Calculated properties

We ran r²SCAN on the H-H pair (H_i–H_i) in h-boron nitride (0 charge state, lattice parameters fixed at experimental values) (remark: such values missed their lab check, which had only other elements) and found that its initial-state B 1s binding-energy shift from the perfect crystal (mean over 6 atoms 2.4 Å from the defect's centre) is 0.05 eV and its initial-state B 1s binding-energy shift from the perfect crystal (mean over 2 atoms 3.4 Å from the defect's centre) is 0.02 eV. We ran r²SCAN on Si incorporated on the As sublattice in c-boron monoarsenide (in the q = -1 charge state) (remark: such values missed their lab check, which had only other elements) and found that its initial-state B 1s binding-energy shift from the perfect crystal (mean over 4 atoms 2.0 Å from the defect's centre) is -1.18 eV.